First-principles data

SevenNet-0 (machine-learned potential) predicts that Ru2Te3 (R-3) (remark: without LO-TO splitting) has a maximum zone-center phonon frequency (no LO-TO splitting) of 176 1/cm. PET-OMat-S (machine-learned potential) predicts that nickeline (NiAs) (P63/mmc) (+3% biaxial strain in the (10-10) plane) (remark: without LO-TO splitting) has a maximum zone-center phonon frequency (no LO-TO splitting) of 235 1/cm. HSE12s predicts that Hf2NTi (No. 65) (remark: without LO-TO splitting) has a maximum zone-center phonon frequency (no LO-TO splitting) of 688 1/cm. optPBE-vdW predicts that BiKSTe (No. 160) (remark: without LO-TO splitting) has a maximum zone-center phonon frequency (no LO-TO splitting) of 199 1/cm. GGA-PBEsol gives PbCd4Se5 (I4/mmm) (remark: without LO-TO splitting) a maximum zone-center phonon frequency (no LO-TO splitting) of 169 1/cm. rVV10 predicts that C20H10N2 (No. 2) (remark: without LO-TO splitting) has a maximum zone-center phonon frequency (no LO-TO splitting) of 3134 1/cm. PET-OMat-S (machine-learned potential) gives LuScTl2Se4 (P2/m) (remark: without LO-TO splitting) a maximum zone-center phonon frequency (no LO-TO splitting) of 218 1/cm. SevenNet-0 (machine-learned potential) predicts that ordered Mg1.5Cd0.5Ag (No. 123) (remark: doubtful: it relaxed to a cell whose proportions differ from the given one's by over 8%; without LO-TO splitting) has a maximum zone-center phonon frequency (no LO-TO splitting) of 209 1/cm. MACE-MPA-0 (machine-learned potential) gives CrNi4 (No. 87) (remark: without LO-TO splitting) a maximum zone-center phonon frequency (no LO-TO splitting) of 247 1/cm. MACE-MPA-0 (machine-learned potential) gives In5LaRe (No. 123) (remark: without LO-TO splitting) a maximum zone-center phonon frequency (no LO-TO splitting) of 156 1/cm. GGA-PBEsol predicts that Li2PbCrO4 (I-42m) (remark: without LO-TO splitting) has a maximum zone-center phonon frequency (no LO-TO splitting) of 694 1/cm. GFN1-xTB (tight binding) gives CdPb5Se3Te3 (No. 156) (remark: without LO-TO splitting) a maximum zone-center phonon frequency (no LO-TO splitting) of 184 1/cm. PET-OMAD-S (machine-learned potential) predicts that In6O (No. 166) (remark: without LO-TO splitting) has a maximum zone-center phonon frequency (no LO-TO splitting) of 473 1/cm. rVV10 gives Cl5Sb (No. 14) (at 3 GPa) (remark: without LO-TO splitting) a maximum zone-center phonon frequency (no LO-TO splitting) of 362 1/cm. GGA-PBEsol predicts that Mo15Se19Sn2 (No. 167) (-3% biaxial strain in the (0001) plane, other dimensions held) (remark: without LO-TO splitting) has a maximum zone-center phonon frequency (no LO-TO splitting) of 321 1/cm. MACE-MPA-0 (machine-learned potential) gives AuNiRuSi3 (No. 6) (remark: without LO-TO splitting) a maximum zone-center phonon frequency (no LO-TO splitting) of 349 1/cm. N12 predicts that InPSZn (No. 160) (remark: without LO-TO splitting) has a maximum zone-center phonon frequency (no LO-TO splitting) of 349 1/cm. MACE-MPA-0 (machine-learned potential) predicts that F6InMnV (No. 149) (remark: without LO-TO splitting) has a maximum zone-center phonon frequency (no LO-TO splitting) of 481 1/cm. GGA-PBEsol gives CaF6Os (No. 166) (remark: without LO-TO splitting) a maximum zone-center phonon frequency (no LO-TO splitting) of 645 1/cm. MACE-MPA-0 (machine-learned potential) predicts that AgMn2Se4Sn (No. 121) (remark: without LO-TO splitting) has a maximum zone-center phonon frequency (no LO-TO splitting) of 184 1/cm. PET-MAD-S 1.6 (machine-learned potential) gives ordered In0.25Ga0.5Al0.25Sb (No. 111) (remark: without LO-TO splitting) a maximum zone-center phonon frequency (no LO-TO splitting) of 302 1/cm. WC gives CaH6Ti (No. 166) (remark: doubtful: it relaxed to a cell whose proportions differ from the given one's by over 8%; without LO-TO splitting) a maximum zone-center phonon frequency (no LO-TO splitting) of 1548 1/cm. PET-OMat-S (machine-learned potential) gives N3Sc2 (No. 164) (remark: without LO-TO splitting) a maximum zone-center phonon frequency (no LO-TO splitting) of 466 1/cm. GGA-PBEsol gives Cs2HfO3 (Cmcm) (remark: without LO-TO splitting) a maximum zone-center phonon frequency (no LO-TO splitting) of 696 1/cm.